Calculated properties

1. pre-perovskite PbTiO3 in I4/m, #87: DFT (r2SCAN) hole conductivity effective mass (directional harmonic mean) 1.108 mₑ
2. 2H-MoTe2 in P63/mmc, #194, biaxially strained by +1.5% in the (11-20) plane: vdW-DF3-opt2 hole conductivity effective mass (directional harmonic mean) 1.373 mₑ
3. SrZrO3 (strontium zirconium oxide) in Cmcm, #63: DFT (r2SCAN) (remark: doubtful) hole conductivity effective mass (directional harmonic mean) 1.821 mₑ
4. Na2 P1 Se4 Tl1 in I-42m, #121: DFT (r2SCAN) (remark: doubtful) hole conductivity effective mass (directional harmonic mean) 1.610 mₑ